DFT results

Formula, Symmetry, Case, Method, Remark, Result
Ga2Ir2LaSr, P-3m1, "(11-20) surface plane, 6.4 Å film", DFT (PBEsol), -, D(E) averaged from about 0.2 eV below to about 0.2 eV above EF 0.535 states/eV per atom
SnPt2Ca2, Immm, -, HSE06 hybrid DFT, -, D(E) averaged from about 0.2 eV below to about 0.2 eV above EF 0.416 states/eV per atom
Ru2LaGeN, Cmcm, -, HSE06 hybrid DFT, -, D(E) averaged from about 0.2 eV below to about 0.2 eV above EF 0.350 states/eV per atom
CuSrAs, P-6m2, "(11-20) surface plane, 10.4 Å film", DFT-LDA, -, D(E) averaged from about 0.2 eV below to about 0.2 eV above EF 0.100 states/eV per atom
Ag4Au4Pd, I4/mmm, "(110) surface plane, 12.2 Å film", MS0, -, D(E) averaged from about 0.2 eV below to about 0.2 eV above EF 0.265 states/eV per atom
Zr2Hf5N2, C2/m, "(010) surface plane, 6.6 Å film", DFT (PBEsol), -, D(E) averaged from about 0.2 eV below to about 0.2 eV above EF 0.857 states/eV per atom
SnCa3, P63/mmc, "(0001) surface plane, 11.1 Å film", HSE06 hybrid DFT, -, D(E) averaged from about 0.2 eV below to about 0.2 eV above EF 0.607 states/eV per atom
Al4AgNi3, P4/mmm, -, v2-sregTM, -, D(E) averaged from about 0.2 eV below to about 0.2 eV above EF 0.331 states/eV per atom
Sn4AuPd2, R-3m, "(10-11) surface plane, 7.5 Å film", optPBE-vdW, -, D(E) averaged from about 0.2 eV below to about 0.2 eV above EF 0.395 states/eV per atom
La2In, Pnma, "(001) surface, 9.8 Å film", DFT (PBEsol), -, D(E) averaged from about 0.2 eV below to about 0.2 eV above EF 1.321 states/eV per atom
Cr4AuGaC2, P-6m2, -, HSE06 hybrid DFT, -, D(E) averaged from about 0.2 eV below to about 0.2 eV above EF 0.572 states/eV per atom
Ta3Mo5, I4/mmm, "(100) surface, 4.5 Å film", HSE06 hybrid DFT, doubtful, D(E) averaged from about 0.2 eV below to about 0.2 eV above EF 0.957 states/eV per atom
YLaBC2, I4mm, "(100) surface plane, 9.4 Å film", DFT (PBEsol), -, D(E) averaged from about 0.2 eV below to about 0.2 eV above EF 0.568 states/eV per atom
TaRh2, Cmmm, "(100) surface, 7.8 Å film", r2SCAN meta-GGA, -, D(E) averaged from about 0.2 eV below to about 0.2 eV above EF 0.799 states/eV per atom
TaHf4N4, I4/m, -, HSE06 hybrid DFT, -, D(E) averaged from about 0.2 eV below to about 0.2 eV above EF 0.212 states/eV per atom
SnCu2Sr, R-3m, -, DFT (PBEsol), -, D(E) averaged from about 0.2 eV below to about 0.2 eV above EF 0.299 states/eV per atom; ⟨vF⟩ 7.408 10⁵ m/s; G_VRH 29.15 GPa; VRH Young's modulus 74.43 GPa; C11 137.6 GPa; C12 60.68 GPa
Ti2NbC, C2/m, "(110) surface, 10.3 Å film", HSE06 hybrid DFT, -, D(E) averaged from about 0.2 eV below to about 0.2 eV above EF 0.629 states/eV per atom
ZnRh2Ir, I4/mmm, "(100) surface plane, 3.8 Å film", DFT-LDA, -, D(E) averaged from about 0.2 eV below to about 0.2 eV above EF 1.216 states/eV per atom
PtIrBa6, R-3, "(10-10) surface plane, 11.0 Å film", DFT (PBEsol), -, D(E) averaged from about 0.2 eV below to about 0.2 eV above EF 0.840 states/eV per atom
SnTiZr, -, "(001) film, about 8 Å thick (on the ordered crystal's own axes)", MS-B86bl, -, D(E) averaged from about 0.2 eV below to about 0.2 eV above EF 0.987 states/eV per atom; DOS spin polarization near EF 5.43 %; maximum local spin moment 0.652 Bohr magnetons
Ta3W2Mo2, P-1, "(010) surface, 6.0 Å film", r2SCAN meta-GGA, -, D(E) averaged from about 0.2 eV below to about 0.2 eV above EF 1.235 states/eV per atom
InCrHf2, P4/mmm, "(110) surface plane, 11.5 Å film", TASK, -, D(E) averaged from about 0.2 eV below to about 0.2 eV above EF 0.642 states/eV per atom; DOS spin polarization near EF -41.10 %; maximum local spin moment 3.457 Bohr magnetons
Al5CoTaTi3, P4mm, "(110) surface plane, 5.9 Å film", HSE06 hybrid DFT, "doubtful: the cells may be in different spin or electronic states, so their differences needn't come from the stated change", D(E) averaged from about 0.2 eV below to about 0.2 eV above EF 0.516 states/eV per atom
CuW4Ta5, P4/mmm, "(110) surface plane, 9.1 Å film", r2SCAN+SOC, -, D(E) averaged from about 0.2 eV below to about 0.2 eV above EF 0.826 states/eV per atom